## ZrS2 (zirconium(IV) sulfide), two-dimensional crystal, bilayer, parallel stacking, S above subsurface S
DFT (LDA) results
binding energy of the two layers: 0.296 J/m²

## BiSbSe3, sheet, two layers, turned 180°, Se over Bi
SevenNet-l3i5+D3(BJ) (machine-learned potential) results
binding energy of the two layers: 0.359 J/m²

## ScSbSe2Te, two-dimensional crystal, untwisted bilayer, Te over deeper-lying Se
PBE+D3(BJ) results
binding energy of the two layers: 0.421 J/m²

## WSSe, two-dimensional crystal, double layer, interlayer rotation 180°, Se at the S top site
vdW-DF results
binding energy of the two layers: 0.250 J/m²